Zn$_{4}$P$_{6}$N$_{12}$S (I$\bar{4}$3m) (uniaxial ε_[111] = -4.5%, ε$_{⊥}$ = 0) was studied in r2SCAN meta-GGA, where its mean electron mass equals 2.54 m_e.
Within r2SCAN meta-GGA, Fe$_{3}$Co$_{4}$Si (Cmmm) is found to have a density of 7.982 g/cm³ and a mean distance to the nearest neighbour of 2.436 Å.
beta-iron disilicide ((100) plane strained biaxially by +3%, remaining dimensions unchanged) was studied in DFT (PBEsol) (remark: doubtful: two programs disagree under PBEsol), where its mean electron mass equals 3.49 m_e.
Within r2SCAN-L, MAX-phase Ta$_{2}$GaC is found to have a density of states within about 0.2 eV of the Fermi level of 0.382 states/eV per atom.
Within r2SCAN meta-GGA, Ta$_{2}$Au (I4/mmm) is found to have a density of states within about 0.2 eV of the Fermi level of 0.559 states/eV per atom and a mean Fermi velocity of 6.085 10⁵ m/s.
Within r2SCAN meta-GGA, Sc$_{4}$In$_{3}$S (Cmmm) is found to have a density of states within about 0.2 eV of the Fermi level of 0.549 states/eV per atom.
Within PET-OMat-S (machine-learned potential), CuAg5Sn2 (Pm) (-0.5% uniaxial strain along [001]) is found to have a volume of 18.7 Å³/atom.
Co$_{3}$AgPt$_{2}$Sb$_{6}$ (R$\bar{3}$) was studied in DFT (PBEsol), where its volume equals 18.5 Å³/atom.
BeHg3SeTe3 (Amm2) was studied in DFT (PBEsol), where its energy of formation equals -0.18 eV/atom.
Within HSE06 hybrid DFT, K$_{2}$CdGeTe$_{4}$ (I$\bar{4}$2m) is found to have a calculated band gap of 1.35 eV.
Within DFT (PBEsol), Sc4RhCu3 (P4/mmm) is found to have an energy of formation of -0.45 eV/atom.
Within DFT-LDA, U2Cu2In (P4/mbm) (remark: not the ground state) is found to have a density of states within about 0.2 eV of the Fermi level of 2.098 states/eV per atom, a spin polarisation near the Fermi level of 55.90 % and a largest spin moment on one atom of 1.953 μB.
Within r2SCAN meta-GGA, Li$_{9}$BiSb$_{2}$ (Immm) ((001) plane strained biaxially by +1.5%, remaining dimensions unchanged) (remark: doubtful) is found to have a mean electron mass of 0.35 m_e.
Within DFT (PBEsol), Ba$_{2}$PrRuO$_{6}$ (P4/mmm) (+3% [100] uniaxial strain) (remark: doubtful) is found to have a net moment of 0.26 μB/atom.
Within HSE06+D3(BJ), C$_{26}$H$_{10}$N$_{4}$ (P$\bar{1}$) (at 8 gigapascals) is found to have a calculated smallest direct gap of 0.764 eV.
Within mBJ, ordered Sn$_{0.5}$Si$_{0.5}$O$_{2}$ (P312) (-1.5% equibiaxial strain in (0001)) (remark: doubtful: the cell's symmetry or starting geometry may have kept it from a lower structure) is found to have a calculated band gap of 4.44 eV.